DFT results

Q: What does r²SCAN give for MnAg in Pm-3m (remark: not the ground state)?
A: The ΔEf is 0.07 eV per atom.

Task: estimate the GGA-PBEsol result for La2FeCoSi2 in P-4m2, no. 115.
Answer: ΔEf -0.68 eV per atom

Q: What does DFT-LDA give for a free-standing 2D crystal of WMoTe4 (remark: doubtful: it includes the strain energy of another functional's geometry)?
A: The ΔEf is -0.08 eV per atom.

Q: What does GGA-PBEsol give for AuZn3 in Pm-3m, no. 221?
A: The ΔEf is -0.13 eV per atom.
Experimentally, AuZn3 (Pm-3n) has a formation enthalpy of -93.8 kJ/mol (298 K).

Task: estimate the DFT-LDA result for CuBe2As2 in P-3m1, no. 164.
Answer: ΔEf 0.06 eV per atom

Q: What does GGA-PBEsol give for TaCr3Si4 in R3, no. 146?
A: The ΔEf is -0.33 eV per atom.

Q: What does GGA-PBEsol give for Ga2In2AsSb3 in Pm, no. 6?
A: The ΔEf is -0.12 eV per atom.

Task: estimate the r²SCAN result for Cr2Te3 in R-3, no. 148 (remark: doubtful: it includes the strain energy of another functional's geometry).
Answer: ΔEf -0.46 eV per atom